Calculated properties

Q: What does r²SCAN+rVV10//rev-vdW-DF2 give for the splitting of surface-bound SiCl<sub>4</sub> into adsorbed SiCl<sub>3</sub> and one chlorine adatom on the silicon-terminated (110) face of Mo<sub>3</sub>Si precovered with 11.8 nitrogen atoms per square nanometer (slab cell with a surface area of 1.35 nm²) (remark: not checked against measurements; the surface itself rearranges; the layer rearranges into a lower form than its reference; the layer rearranges into a higher form than its reference, and a lower one may exist; the layer has a lower arrangement that the search missed; may include a further rebuilding of the surface)?
A: The energy of reaction with all species adsorbed separately is -1.98 eV.

Q: What does RPBE//r²SCAN+rVV10 give for the etch step CH3F(g) → CH3 (on 1 Ru) + F (on 1 Ru) (CH3F breaking its C-F bond) on bare RuO<sub>2</sub>(110) surface (1.18 nm² slab cell) (remark: not checked against measurements; its electronic state is in doubt; r2SCAN+rVV10's magnetism here may be an artefact)?
A: The reactant adsorption energy before reaction (negative means binding) is -0.11 eV and the ΔE from the separated reactants to the product is -0.01 eV.